At the rev-vdW-DF2 level, the band of the antisymmetric deformation of CH3 bonded to Mo (2 modes per cell) at the reacting site after the step O-MoCl4* + AlMe3 → O-MoMeCl3* + AlMe2Cl (earlier: MoCl5 binds at O-H and loses Cl as HCl) on α-cristobalite SiO2(101) slab bearing 4.9 single silanols (≡Si-OH) per square nanometer of surface (in-plane cell area of 1.6 nm²) (remark: such values missed their lab check in r2SCAN+rVV10; the product may have lower forms) shows an intensity-weighted band centre (harmonic) of 1368 1/cm.